Q: What does DFT-PBEsol give for interstitial C at a high-Σ asymmetric grain boundary in bcc W (Σ75, (3 -4 0)/(2 -11 10), 52.2°) (site ranked 2 of 135 from the most stable by a learned potential, 0.66 solute atoms per nm²) (remark: not checked against measurements)?
A: The impurity segregation energy from the most stable site in the tungsten bulk (negative if the impurity is bound) is -2.77 eV.

Task: estimate the rev-vdW-DF2 result for CH3CH2CH2 adsorbed on Ni-terminated δ-Ni2Si(100) (axes b < a < c).
Answer: net Bader charge of the adsorbate -0.55 e, work function change upon adsorption at one adsorbate per 1.05 nm² -0.38 eV and top harmonic vibrational frequency of the adsorbed species 3008 cm^-1

Q: What does harmonic transition-state theory on RPBE//rev-vdW-DF2 give for the reaction AlH3I* → AlH3* + I* on Al-terminated γ-TiAl(110)?
A: The log10 of the site-normalized backward rate constant in s⁻¹ at unit coverages, 300 °C is 11.4.

Q: What does r2SCAN+rVV10 give for one H2 molecule in amorphous AlN (at one cell's bottleneck, in a ring of 3 Al and 3 N atoms, centred 1.78 Å from the nearest atom of the undisturbed glass, closest contact H to Al 1.76 Å) (remark: a learned potential made the glass; for the intact gas, which may also react with the glass)?
A: The hopping distance for the barrier crossing is 4.0 Å, the max net atomic shift over the hop (glass atoms only) is 0.1 Å, the E$_{m}$ of that single hop from its higher-energy site (coarser settings) is 2.84 eV and the single-jump E$_{a}$ from the more stable side (coarser settings) is 3.47 eV.

Task: estimate the scalar-relativistic Hartree-Fock result for an isolated pair of neutral Ti and Zr atoms (lowest electronic state found, relative to the separate atoms) (remark: not checked against measurements).
Answer: interatomic potential energy U(r) at r = 2 Å 3.140 eV

Task: estimate the LDA on r2SCAN+rVV10 geometries result for an unsupported 6-cation-layer (101) slab cleaved from ferroelectric o-ZrO$_{2}$ (Pca21) (polar axis c, bare) (remark: not checked against measurements; it may have no barrier to the lower form; only metastable).
Answer: electron potential energy in vacuum outside the positive polar surface minus that outside the negative one -1.37 eV

Q: What does HSE06 on r2SCAN+rVV10 geometries give for polar orthorhombic (Pca21) ZrO$_{2}$ with Sc on 6.25% of the cation sites and compensating vacancies on 1.56% of the O sites ((111) film at -2% biaxial strain, one quasi-random Zr30Sc2O63 cell, uniform polarization reversal through the tetragonal structure) (remark: not checked against measurements; probably an upper bound)?
A: The switching barrier E$_{b}$ is 21.2 meV per formula unit.

Q: What does HSE06 on r2SCAN geometries give for an O atom (bonded to 3 Ga at 1.89 to 2.00 Å) in amorphous Ga-Zn oxide (Ga:Zn = 5:1) (defect-free, quenched sample 1) (remark: such values missed their lab check; a learned potential made the glass)?
A: The NQCC C_Q for ¹⁷O is 5.83 MHz.

Task: estimate the harmonic transition-state theory on rev-vdW-DF2 result for the surface reaction cyclo[CH(SiCl$_{3}$)CHCHCHCH](ads) → cyclo[CH(SiCl$_{2}$)CHCHCHCH](ads) + Cl(ads) on tetragonal MoSi$_{2}$(112) (Si termination) (remark: this method missed its lab check on barriers).
Answer: decadic logarithm of the forward rate coefficient in s⁻¹ at 200 °C -2.7, decadic logarithm of the forward rate coefficient in s⁻¹ at 300 °C 0.3, decadic logarithm of the forward rate coefficient in s⁻¹ at 400 °C 2.4 and log10 of the reactive sticking probability at 300 °C -2.6

Q: What does r2SCAN+rVV10 give for the reaction BuSH → SBu* + H* (by S-H scission, opening one of the surface's Si-O bonds; BuSH = butanethiol) on α-cristobalite SiO2(101) with 4.9 single silanols per nm² (1.63 nm² cell) (remark: this method missed its lab check on barriers)?
A: The activation barrier from the adsorbed state is 1.86 eV and the apparent barrier (transition state vs. separated reactants) is 1.16 eV.

Q: What does dielectric-dependent range-separated hybrid r2SCAN give for S-site P in free-standing 1T-SnS$_{2}$ single layer (remark: such values missed their lab check)?
A: The transition level ε(-1/+1) measured from the VBM is 1.79 eV, the transition level ε(-1/+1) measured down from the CBM is 1.79 eV and the Fermi-level position of the +1/-1 charge-state transition, with the vacuum level as zero is -6.23 eV.

Q: What does rev-vdW-DF2 give for scission of surface-bound CHNC(CH$_{3}$)NC into surface-bound CH$_{3}$C(N)NC and CH on the Al/Co termination of CoAl(110) (remark: not checked against measurements; the program warned about an electronic state)?
A: The reaction energy relative to isolated adsorbed species, without coadsorbate interactions is -0.60 eV.